DFT results

orthorhombic NiBa2As2 (Immm, orthorhombic)
functional: r²SCAN
mass per unit volume: 6.08 g/cm³
formation energy ΔE_cp relative to the most competing phases: 96 meV atom⁻¹
cohesion energy: 3.87 eV/atom
Fermi-level density of states: 0.26 per eV per atom

MnOs2O6 (Pbcn)
functional: r2SCAN+U
energy gain of the lowest magnetic state found (collinear or noncollinear) over the trial's own order: 0.0 meV per magnetic atom
energy lowering due to spin noncollinearity with the structure frozen: 0.0 meV per magnetic atom
noncollinear (NCL) energy gain ΔE vs. the lowest collinear (CL) state: 0.0 meV per magnetic atom
E(lowest coplanar or collinear) − E(noncoplanar): 0.0 meV per magnetic atom
energy of the FM state above the lowest magnetic order (collinear or noncollinear): 104 meV per magnetic atom
μ₀M (noncollinearity allowed): 0.00 T

YB3C3 (Pm-3n)
functional: r²SCAN
V/N: 7.9 Å³/atom

La3CuO4N (C2/m)
functional: r²SCAN
formation enthalpy: -2.66 eV/atom

Mn2Ni3Ga (C2/m)
functional: OFR2
max. atomic moment: 3.19 μ_B
J_s: 0.00 T
abs(P(E_F)): 0.00 %
energy of the lowest non-ferromagnetic order relative to the ferromagnetic state: -64 meV per magnetic atom

monoclinic TiGaO3 (C2, monoclinic)
functional: r2SCAN+U
V/N: 10.3 Å³/atom

hexagonal Ti3N (P6_322, hexagonal), (21-31) face
functional: r²SCAN
surface energy γ: 2.49 J/m2

CsBiOF4 (Pmma)
functional: r²SCAN
net magnetization: 0.00 μB/atom

CoB (Cmcm)
functional: r²SCAN
bulk modulus B_0: 301 GPa

rhombohedral In11Cs8I (R-3c, rhombohedral)
functional: r2SCAN+rVV10
V/N: 43.8 Å³/atom

zincblende InAs
functional: r²SCAN
net magnetization: 0.00 μB/atom

monoclinic Fe2CuTlSe2S2 (C2/m, monoclinic)
functional: r²SCAN
V/N: 22.5 Å³/atom

RbAgSnBi2 (P-3m1)
functional: PET-MAD, harmonic, on a structure that the potential relaxed and DFT didn't
frequency of the softest zone-centre optic mode with a machine-learning interatomic potential (negative when imaginary): 3 1/cm
highest Γ-point phonon frequency without LO-TO splitting (machine-learning potential): 159 1/cm
lowest phonon frequency at cell-doubling wavevectors from a machine-learning potential (negative if imaginary): -20 1/cm
frequency of the most unstable phonon mode with a machine-learned interatomic potential (negative, or 0 if all modes are stable): -20 1/cm
phonon ω_max (MLIP): 172 1/cm

monoclinic GaIn2Te4Br (C2, monoclinic)
functional: r2SCAN+rVV10
shear modulus of elasticity: 11 GPa
Young's modulus: 27 GPa

trigonal VTi2Sc5NaN9 (P3m1, trigonal)
functional: r²SCAN
V/N: 10.8 Å³/atom

tetragonal Pd5VS (P4/mmm, tetragonal)
functional: r²SCAN
formation enthalpy: -0.26 eV/atom

rhombohedral Mn3YO5 (R-3m, rhombohedral)
functional: r²SCAN
max. atomic moment: 3.93 μ_B
J_s: 0.00 T

orthorhombic AuNa2As (Cmcm, orthorhombic)
functional: r2SCAN+rVV10
bulk modulus B_0: 36 GPa

tetragonal VLaO4 (I4_1/a, tetragonal)
functional: r²SCAN
formation enthalpy: -3.27 eV/atom

Be3Sb2P4 (P1)
functional: r2SCAN+rVV10
mass per unit volume: 3.84 g/cm³
formation energy ΔE_cp relative to the most competing phases: 109 meV atom⁻¹
cohesion energy: 3.68 eV/atom
Fermi-level density of states: 0.09 per eV per atom

rhombohedral Co2NbAs3 (R-3m, rhombohedral)
functional: r2SCAN+rVV10
net magnetization: 0.00 μB/atom

Heusler-type Mn3Si
functional: r²SCAN
formation enthalpy: -0.20 eV/atom
experiment: formation enthalpy -114 kJ/mol (298 K)

orthorhombic NiCo2As (Cmcm, orthorhombic)
functional: r²SCAN
V/N: 12.0 Å³/atom

Ti3Mn3C (Fd-3m)
functional: r²SCAN
calculated bandgap energy: 0.00 eV

tetragonal CaNaP (P4/nmm, tetragonal)
functional: r²SCAN
relative energy of the half-Heusler phase: -37 meV atom⁻¹

MnFeAl2 (I4/mmm)
functional: r²SCAN
shear modulus of elasticity: 70 GPa
Young's modulus: 175 GPa

Tl4In2TeSe4 (Cmc21), (010) surface
functional: r2SCAN+rVV10
surface energy γ: 0.36 J/m2

tetragonal AlAgO2 (I-42d, tetragonal), (102) face
functional: r²SCAN
surface energy γ: 1.46 J/m2

orthorhombic WTa5As3 (Pnnm, orthorhombic)
functional: r²SCAN
shear modulus of elasticity: 93 GPa
Young's modulus: 243 GPa

orthorhombic GeSe2 (Ibam, orthorhombic)
functional: r2SCAN+rVV10
mass per unit volume: 4.40 g/cm³
cohesion energy: 3.42 eV/atom
experiment: GeSe2 (layered, α-GeS2 type, P21/c): density 4.39 g/cm³; GeSe2 (phase not stated): cohesive energy 3.14 eV per atom (heats of formation)

hexagonal Hf3P4 (P6_3mc, hexagonal)
functional: r2SCAN+rVV10
net magnetization: 0.00 μB/atom

hexagonal WSnSe5 (P6_3mc, hexagonal)
functional: r2SCAN+rVV10
V/N: 25.4 Å³/atom